reconstructed clean monoclinic HfO2(001) in which each replaced O then gave way to 2 Cl, at 2.8 per nm², recoil ejection of HfCl2 from the surface, whole-group outward normal kick of HfCl2 (shared ligands counted), surface bonds 3 Hf-O + 2 Cl-Hf, Hf depth 2.27 Å below the highest atom, 1.06 nm² cell at 0 K / r²SCAN molecular dynamics (remark: not checked against measurements) / outward kinetic energy left to the HfCl2O once it has escaped (estimated after a recoil of 12.73 eV) 1.62 eV / outward kinetic energy left to the HfCl2O once it has escaped (estimated after a recoil of 21.21 eV) 9.91 eV
indium gallium oxide (amorphous, 3 In per 1 Ga), In atom (with a share of the trapped electrons; neighbours O at 2.24, 2.25, 2.30 and 2.33 Å; nearest metal In at 3.01 Å; 1.65 Å from the defect) at an O vacancy (charge 0; the missing O was bonded to 3 In and 1 Ga; nearest metals In at 1.7 Å, In at 2.0 Å, Ga at 2.4 Å, In at 2.7 Å and In at 3.6 Å) / r2SCAN (remark: not checked against measurements; a learned potential made the glass; with the core hole its sign may differ) / initial-state In 1s binding-energy shift (relative to its element's mean in the defect-free film) 0.56 eV / initial-state In 1s binding-energy shift (relative to the same atom without the defect) 0.29 eV
the reaction CH3CH2CH3* → CH3CHCH3* + H* on Ni/Si-terminated NiSi(010) (axes b < a < c) / optB88-vdW//rev-vdW-DF2 (remark: the same calculation in rev-vdW-DF2 missed its lab check) / activation barrier from the adsorbed reactant 1.30 eV / energy of the transition state relative to the gas-phase reactant 0.91 eV
surface step NH3* + Br* → NH2* + HBr* on the Si/Ti-terminated (131) surface of C54 TiSi2, indexed with a < b < c / harmonic transition-state theory on optB88-vdW//rev-vdW-DF2 (remark: the same calculation in rev-vdW-DF2 missed its lab check on barriers) / log10 of the forward rate constant in s⁻¹ (200 °C, per site at unit coverages) -10.8 / log10 of the forward rate constant in s⁻¹ (300 °C, per site at unit coverages) -6.9 / log10 of the forward rate constant in s⁻¹ (400 °C, per site at unit coverages) -4.2 / log10 of the backward rate constant in s⁻¹ (300 °C, per site at unit coverages) 8.6
RuAl (Pm-3m), Re migration by the vacancy mechanism, on Al's site, paired with a vacancy of Al / r2SCAN (remark: in the lowest pair an atom of Ru has filled the Al vacancy and left its own site empty) / Bader charge of Re (in the lowest state) 0.25 e / magnetic moment of Re (in the lowest state) 0.02 μB / relaxation volume (in the lowest state) 0.0 Å³ / shortest Re-Ru distance (in the lowest state) 2.52 Å / shortest Re-Al distance (in the lowest state) 2.95 Å
monoclinic zirconia (P2_1/c, No. 14), pair made of niobium replacing zirconium and gallium replacing zirconium, charge -1, spin 1/2, about C1 symmetry, nucleus: O with 3 Zr at 2.15 to 2.27 Å and 1 Nb at 2.19 Å, 2.19 Å from the atom with the most spin / HSE06 / isotropic ¹⁷O hyperfine coupling a 1.47 MHz / axial ¹⁷O hyperfine coupling b (A∥ = a + 2b) -3.85 MHz / quadrupole coupling eQVzz/h of ¹⁷O -1.11 MHz / field-gradient asymmetry η 0.12 / net spin on the atom (in its Voronoi cell) 0.036 electrons / net p spin on the atom (in its PAW sphere) 0.008 electrons
slab model of the tetragonal Hf0.5Zr0.5O2 (110) surface (P42/nmc, free-standing, 6 cation layers), indexed using lattice parameters 3.6, 3.6 and 5.2 Å, Hf planes alternating with Zr planes, 1 O-to-NH exchange(s) per 26 Å² on each of the two surfaces / PBEsol on r²SCAN+rVV10 geometries (remark: not checked against measurements; the bare film is only metastable; it may have no barrier to the lower form; only metastable) / energy change from the bare film (per O replaced by NH, taking up NH3 and giving off H2O, negative if favorable) 0.839 eV
an O vacancy with added F near the interface of SiO2 on the polar faces of GaN, 1.4 Å into the amorphous SiO2 from interface 2, the N face, (000-1), of GaN against SiO2 / HSE06 (remark: one site in one model; includes a wider rearrangement of the stack; not checked against measurements) / binding energy (positive if bound) relative to a free F atom (Fermi level at the VBM of GaN) 2.62 eV / binding energy (positive if bound) relative to a free F atom (Fermi level at mid-gap of GaN) 4.23 eV